Compound; Symmetry; System; Theory; Remark; me* [m_e]
BiSeI (bismuth selenide iodide); P21/m; +1% biaxial strain in the (100) plane; mBEEF; -; 0.28
C18H10S4; P-1; at 4 GPa; r2SCAN+D3(BJ); -; 0.73
Mg3SnSi2O8; C2/m; +2% biaxial strain in the (100) plane; DFT (r2SCAN); -; 2.51
Li2CdSiS2Se2; Pc; -; DFT (r2SCAN); -; 0.24
La6BiSbO6; Cm; -; DFT (PBEsol); -; 0.83
KCN5O2; Cc; -1.5% biaxial strain in the (001) plane; DFT (PBEsol); doubtful; 5.47
Ag2CdSiS2Se2; C2; +1.6% uniaxial strain along [010]; DFT (PBEsol); -; 0.12
InGa3Se4Te2; Cm; -; DFT (PBEsol); -; 0.10
SiH4 (silicon tetrahydride); I-43m; -; r2SCAN+D3(BJ); -; 0.89
MgPb3TeS2Se; P1; -; vdW-DF-cx; -; 0.30
Ge2Pb3ZnO6; P4mm; -; rVV10; doubtful; 0.46
AgCdAsS4; I-4; -; DFT (LDA); -; 0.27
C8H10N2; P21/c; -; optB88-vdW; -; 1.65
In4Ga2Se5S; P3m1; -; r2SCAN+D3(BJ); -; 0.14
Li2HfBr6; P-31m; -; r2SCAN+D3(BJ); doubtful; 2.45
Ca2MgTe3; Immm; -; WC; doubtful; 0.36
hexagonal dilithium peroxide; -; +0.75% uniaxial strain along [1-100]; GLLB-SC; -; 1.00
BaZnC2O6; R-3m; -; r2SCAN-L; -; 0.67
Ba4PbBr10; I4/m; -; hybrid DFT (HSE06); -; 1.37
monoclinic hafnium(IV) oxide; -; +3% shear strain between [010] and [001]; LMBJ; -; 1.54
Bi2TeO6; Cmce; at 3 GPa; DFT (r2SCAN); -; 0.49
Li2HgSiS2Se2; Fmm2; -; TASK; -; 0.27
SrGeSb2O8; C2/m; -; DFT (r2SCAN); -; 0.39
SrMgSn2O6; R3; on the lattice of MgCdSn2O6; mBJ; -; 0.43
C20H10N2; P-1; -; r2SCAN+D4; -; 3.00
ScZn3AlO6; R3m; at 1.5 GPa; DFT (PBEsol); -; 0.33
PbCdZnSe3; P3m1; -; GLLB-SC; -; 0.23
LiCd2InTe4; I-42m; -; hybrid DFT (HSE06); -; 0.16
MgAl2PbO6; R3; -; optPBE-vdW; -; 0.33
ZnAl2Se4 (zinc aluminum selenide); R-3m; -; r2SCAN+rVV10; -; 0.37
ScBi3Sb2Te9; P3m1; -; rev-vdW-DF2; -; 0.20
Lu2Cu2SrPbS6; Amm2; -; DFT (r2SCAN); -; 0.65